DFT results

compound	symmetry	method	result
BGa3Hf5	P63/mcm, #193	DFT (r2SCAN)	minimum Hf–B interatomic distance 2.38 Å; minimum Hf–Ga interatomic distance 2.79 Å; first-neighbor distance r(Hf–Hf) 2.81 Å
Cs2F6TlYb	Fm-3m, #225	DFT (r2SCAN)	minimum Yb–F interatomic distance 2.13 Å; minimum Tl–F interatomic distance 2.66 Å; minimum Cs–F interatomic distance 3.40 Å
CsCl-type YTl	Pm-3m	DFT (r2SCAN)	minimum Y–Tl interatomic distance 3.28 Å
Fr2I6Mn	Fm-3m, #225	r2SCAN+U+rVV10	minimum Mn–I interatomic distance 2.78 Å; minimum Fr–I interatomic distance 4.03 Å
GeNi2Te	Pmmn, #59	DFT (r2SCAN)	minimum Ni–Ge interatomic distance 2.41 Å; minimum Ni–Te interatomic distance 2.57 Å
Ti5Ge	P-62m	DFT (r2SCAN)	first-neighbor distance r(Ti–Ti) 2.70 Å; minimum Ti–Ge interatomic distance 2.77 Å
F6GaSrTl	P312, #149	DFT (r2SCAN)	minimum Ga–F interatomic distance 1.90 Å; minimum Sr–F interatomic distance 2.41 Å; minimum Tl–F interatomic distance 2.81 Å
AuCa6Pt	Amm2, #38	DFT (r2SCAN)	minimum Ca–Pt interatomic distance 2.93 Å; minimum Ca–Au interatomic distance 3.04 Å